First-principles data

Compound & Symmetry & System & Theory & Result \\
\hline
ZnBeSeTe & No. 156 & - & DFT-PBE & hole mass (harmonic mean over directions) 0.333 m_e \\
rock-salt BaS & - & -1% biaxial strain in the (001) plane & DFT (r2SCAN) & hole mass (harmonic mean over directions) 0.617 m_e; energy relative to the unstrained cell 2.565 meV/atom; mean in-plane stress, positive in tension -1.168 GPa \\
B3 BeTe & - & +1% uniaxial strain along [111] & RPBE+D3 & hole mass (harmonic mean over directions) 0.273 m_e \\
HfSiC$_{2}$ & No. 160 & - & PBE+SOC & hole mass (harmonic mean over directions) 1.119 m_e \\